cubic RbSb(BF<sub>4</sub>)F<sub>3</sub> (P2<sub>1</sub>3) | hybrid DFT (HSE06) | calculated energy gap: 7.48 eV